Simulation summary

DFT-PBE predicts that the (001) surface of Li2MnCoAs2 (P-4m2) (6.2 Å film) (remark: doubtful) has a D(E) averaged from about 0.2 eV below to about 0.2 eV above EF of 0.542 states/eV per atom, a spin polarization around the Fermi energy of -20.71 % and a highest spin magnetic moment among all atomic sites of 2.271 Bohr magnetons.